[r2SCAN] orthorhombic SrAgAuGa2 in Imm2: width of the hyperbolic region = 0.00 eV, average imaginary part of the interband relative permittivity (800–2500 nm) = 26
[r2SCAN] tetragonal Ca2MgCu3Sn4 in P-4m2: bulk modulus = 64 GPa
[r²SCAN+rVV10] monoclinic YSc2In3Se6 in C2/m: elastic stiffness constant C11 = 84.4 GPa, elastic stiffness constant C12 = 23.0 GPa, elastic stiffness constant C13 = 28.5 GPa, elastic stiffness constant C22 = 84.5 GPa, elastic stiffness constant C23 = 28.0 GPa, elastic stiffness constant C33 = 85.3 GPa
[r2SCAN] Sc6SeS3 in P21/m: d ln μ/d ln V of the magnetic moment μ = 2.40, bulk modulus B = 86.2 GPa
[r2SCAN] Ti4MoIr5 in P4/mmm: mean net atomic charge of Ti from Bader analysis = 1.53 e, mean net atomic charge of Mo from Bader analysis = 0.89 e, mean net atomic charge of Ir from Bader analysis = -1.40 e
[r2SCAN] tetragonal Sc2MgTi in P4/mmm: N(E_F) = 0.33 per eV per atom
[r²SCAN+rVV10] triclinic C10H8BrNO2 in P-1: closest C–Br contact distance = 1.91 Å
[r2SCAN] monoclinic MgZn11Al in C2/m: width of the hyperbolic region = 0.00 eV, average imaginary part of the interband relative permittivity (800–2500 nm) = 96